DFT results

[harmonic transition-state theory on optB88-vdW//rev-vdW-DF2] reaction CH3C(CH2)C(CH2)(CH3)O* → dmbd* + O* on Ru(0001), dmbd: 2,3-dimethylbutadiene (remark: the same calculation in rev-vdW-DF2 missed its lab check on barriers): log10(kf/s⁻¹) at 200 °C = 9.1, log10(kf/s⁻¹) at 300 °C = 9.8, log10(kf/s⁻¹) at 400 °C = 10.3, log10 of the site-normalized backward rate constant in s⁻¹ at unit coverages, 300 °C = -1.5
[harmonic transition-state theory on r2SCAN+rVV10//rev-vdW-DF2] H-elimination step cyclo[C(CHCH)CHCHCHCH]* → cyclo[C(CCH)CHCHCHCH]* + H* on an Mo(110) slab (remark: the same calculation in rev-vdW-DF2 missed its lab check on barriers): log10(kf/s⁻¹) at 200 °C = 7.8, log10(kf/s⁻¹) at 300 °C = 8.7, log10(kf/s⁻¹) at 400 °C = 9.4, log10 of the site-normalized backward rate constant in s⁻¹ at unit coverages, 300 °C = 3.9